Within DFT (r2SCAN), B on Si's site at the 90° Shockley partial in Si (space group Fd-3m) (Burgers vector 1/6⟨112⟩, line along ⟨110⟩, glide plane (111), core structure: glide set, with the double-period reconstruction, one defect per 15.4 Å of line) is found to have a distance from B to its nearest atom (at the core, charge -1) of 2.02 Å, a Löwdin charge of B (at the core, charge -1) of -0.81 e, a distance of its best site from the core's centre (charge -1) of 4.2 Å and an excess Voronoi volume of its best site in the clean core (charge -1) of -5.9 %.
Within rev-vdW-DF2, cyclo[C(C(C)(CH₂))CHCHCCHCH]* → cyclo[C(C(C)(CH))CHCHCCHCH]* + H* on Ru(10-11) (remark: this method missed its lab check) is found to have an activation barrier from the adsorbed reactant of 0.79 eV.
The reaction Hf* + 4 Cl* + 2 Htfac(g) → Hf vacancy + HfCl2(tfac)2(g) + 2 HCl(g) (tfac = trifluoroacetylacetonate) at a top Hf atom (originally bonded to 4 O and 3 Cl) on chlorinated monoclinic HfO2(-111), with 9.2 Cl per nm² (1.31 nm² cell) was studied in RPBE//r2SCAN+rVV10 (remark: r2SCAN+rVV10 missed its lab check on which materials etch; includes the strain of a crowded layer; may include a rearrangement of the surface), where its overall reaction energy per atom removed equals -2.49 eV.
An In atom (bonded to 5 O at 2.06 to 2.61 Å) in amorphous In-Ga-Zn oxide (In:Ga:Zn = 4:2:3) (defect-free, quenched sample 2) was studied in HSE06 on r2SCAN geometries (remark: such values missed their lab check, which had only other elements; a learned potential made the glass; the sign means little, as η is near 1), where its quadrupole coupling C_Q of ¹¹⁵In equals -148 MHz.
Cl interstitial at the 60° 1/2⟨110⟩ dislocation in Cu (space group Fm-3m) (slip vector 1/2⟨110⟩ on (111), line sense along ⟨110⟩, one defect per 7.6 Å of dislocation length) was studied in DFT (PBEsol) (remark: the same calculation in r2SCAN missed its lab check), where its binding energy to the dislocation (positive if they attract) equals 2.02 eV.
Within harmonic transition-state theory on optB88-vdW//rev-vdW-DF2, the reaction ZnF* → Zn* + F* on Rh(111) (remark: the same calculation in rev-vdW-DF2 missed its lab check on barriers) is found to have a log10 of the forward rate constant in s⁻¹ (200 °C) of 5.1, a log10 of the forward rate constant in s⁻¹ (300 °C) of 6.3, a log10 of the forward rate constant in s⁻¹ (400 °C) of 7.2 and a log10 of the backward rate constant in s⁻¹ (300 °C, per site at unit coverages) of 12.0.
the gas-phase reaction Si(OMe)3(StBu) → Si(OMe)3(SH) + Me2C=CH2 was studied in transition-state theory on PBE0-D3(BJ) (remark: not checked against measurements), where its log10 of the high-pressure rate constant in s⁻¹ (200 °C) equals -7.8, its log10 of the high-pressure rate constant in s⁻¹ (300 °C) equals -4.0 and its log10 of the high-pressure rate constant in s⁻¹ (400 °C) equals -1.3.
Within RPBE on rescaled rev-vdW-DF2 geometries, RuSi(110) (CsCl prototype, Ru/Si termination) with In on one Si site 4.2 Å deep (remark: the same calculation in rev-vdW-DF2 missed its lab check on pure metals) is found to have a substitution energy (In taken from gaseous InH3 minus 3/2 H2, Si returned to solid Si) of 0.61 eV.